Q: What does rev-vdW-DF2 give for the reaction Si3H8* → SiH3SiH2* + SiH3* on Si-terminated Mo3Si(110) precovered with 3.0 CO per nm² (1.35 nm² cell) (remark: this method missed its lab check on clean surfaces' barriers; it may split as it lands)?
A: The activation barrier from the adsorbed reactant is 0.47 eV.

Task: estimate the optB88-vdW//rev-vdW-DF2 result for Co(CH2CHCH2)(CO)3(ads) → Co(CH2CHCH2)(CO)2(ads) + CO(ads) on CoSi2(111) (Si termination, Co precoverage 6.1 nm⁻²) (A = 1.49 nm²) (remark: the same calculation in rev-vdW-DF2 missed its lab check on clean surfaces' barriers; a bond is so stretched that an adsorbate may be little more than its pieces; the barrier may be far too high, as the path may not begin at the reactant's lowest pose).
Answer: activation barrier from the adsorbed reactant 0.58 eV

Task: estimate the r2SCAN+rVV10//rev-vdW-DF2 result for dissociation of adsorbed WO2Cl2 into WO2Cl* and Cl* on Si-terminated WSi2(112) (tetragonal phase) bearing 4.0 N(CH3)2 per nm² (A = 1.24 nm²) (remark: the same calculation in rev-vdW-DF2 missed its lab check on clean surfaces' barriers; the surface itself rearranges; the layer rearranges into a higher form than its reference, and a lower one may exist; the saddle has no imaginary mode on a rigid slab).
Answer: activation barrier from the adsorbed reactant 0.81 eV

Task: estimate the rev-vdW-DF2 result for surface decomposition of Al(CH2CHCH2)I2* to Al(CH2CHCH2)I* + I* on the Al termination of NiAl(100) (remark: this method missed its lab check).
Answer: activation barrier from the adsorbed reactant 0.09 eV and energy of the transition state relative to the gas-phase reactant -3.67 eV